Calculations on a Lu-on-Hf substitution adjacent to an In-on-Hf substitution in monoclinic hafnium oxide (charge -1, spin 1/2, about C1 symmetry, nucleus: O with 3 Hf at 2.05 to 2.15 Å, 2.65 Å from the atom with the most spin) with PBEsol on HSE06 geometries (remark: this charge is never the stable one) yield an isotropic hyperfine parameter a for ¹⁷O of -9.52 MHz, a ¹⁷O dipolar hyperfine coupling T (A∥ = a_iso + 2T) of -17.6 MHz, a nuclear quadrupole coupling constant of ¹⁷O of -1.71 MHz and an integrated spin magnetization in the atom's Voronoi volume of 0.113 electrons.